Ge<sub>3</sub>Si<sub>6</sub>C<sub>5</sub> [R3m], under 3 GPa by GFN1-xTB (tight binding) (remark: doubtful: it relaxed to a cell whose proportions differ from the given one's by over 8%) => cell volume per atom 13.8 Å³/atom
wurtzite GaAs [P63mc], +3% biaxial strain in the (11-20) plane, other dimensions held by TASK => electron effective mass 0.05 m_0; vs measured: unstrained GaAs (F-43m): electron mass 0.07 m_e (band edge)
MoIrNi [P2<sub>1</sub>/m], ε<sub>biax</sub> = -1.5% in the (001) plane by hybrid DFT (HSE06) => near-Fermi-level density of states (DOS, window half-width ≈ 0.2 eV) 0.536 states/eV per atom, ΔE vs. the undeformed cell 8.601 meV atom⁻¹, half-trace of the in-plane stress tensor (compression negative) -6.712 GPa
Ca<sub>3</sub>In<sub>2</sub>O<sub>6</sub> [I4/mmm] by SevenNet-0 (machine-learned potential) => enthalpy of formation -2.17 eV atom⁻¹
NbMoRuIr [F-43m] by DFT-PBEsol => calculated density 13.27 g/cm3, mean nearest-neighbour (NN) spacing 2.696 angstrom, cell length a 6.226 angstrom, mean distance between the iridium site and the 8 closest atoms 2.696 angstrom
Ga<sub>4</sub>AsBi<sub>3</sub> [P-43m] by DFT-PBEsol => minimum optical phonon frequency ω<sub>min</sub> at the Γ point (imaginary modes negative) 35.06 cm⁻¹, optical reflectivity at a wavelength of 589 nm 43.60 %, index of refraction n for 589 nm light 3.792, extinction coefficient at 589 nm 1.983, index of refraction n for 193 nm light 0.724, extinction coefficient at 193 nm 2.110
C<sub>2</sub>H<sub>4</sub>Bi<sub>4</sub> [Cc] by PET-MAD-S 1.6+D3(BJ) (machine-learned potential) => minimum optical phonon frequency ω<sub>min</sub> at the Γ point (imaginary modes negative) 15.88 cm⁻¹
MnFe<sub>3</sub>PtNi [Pmm2], under 7.5 GPa by HSE12 => magnetic moment 2.35 μB per atom